Simulation summary

Ti_Si at the coincidence interface of tetragonal MoSi2(110) with 3C-SiC(111) terminated by Si, on the highest-compression Si site, 1 solute per 0.71 nm², 4:9 surface-cell ratio, 0.1° in-plane rotation, SiC under -2% and -2.3% strain by r²SCAN (remark: not checked against measurements; an idealized interface, with no sites tried inside the SiC) -> energy change on moving the solute from a substitutional site in bulk MoSi2 to the segregation site 0.04 eV
aluminum substituted on an Si site at the coincidence interface of tetragonal MoSi2(110) with ruthenium(0001), substitution at the most open Si site, coverage one solute per 1.24 nm², 7:19 surface-cell coincidence, twist 4.2°, Ru strained 1.6%/1.3% by r²SCAN (remark: not checked against measurements; an idealized interface, with no sites tried inside the Ru) -> energy change on moving the solute from a substitutional site in bulk MoSi2 to the segregation site -0.03 eV
Sb substituting for Si at the coincidence interface of tetragonal MoSi2(110) with TiN(001), substituting on the most open Si site, one solute atom per 1.06 nm², matched at 6:12 surface cells, rotated by 1.7°, TiN strained by 2.7% and -3.8% by r²SCAN (remark: not checked against measurements; an idealized interface, with no sites tried inside the TiN) -> energy change on moving the solute from a substitutional site in bulk MoSi2 to the segregation site -1.06 eV
MoSi2 (C11b) (211) twin boundary with Mn on Si sites, solute swapped for a Si atom 2.0 Å from the plane of the boundary, one per 0.85 nm² of boundary area by r²SCAN (remark: not checked against measurements) -> energy change on moving the solute from a substitutional site in bulk MoSi2 to the segregation site -0.32 eV